NbTaHf2C4 (Imma), Cu in dilute solid solution
functional: DFT-r2SCAN
enthalpy of dissolution per Cu atom: 3.15 eV
solution energy of Cu referenced to its chemical potential at saturation: 3.15 eV
volume change per Cu solute atom: 8.7 Å^3
excess of the dissolution enthalpy at saturation over its element-referenced value: 0.00 eV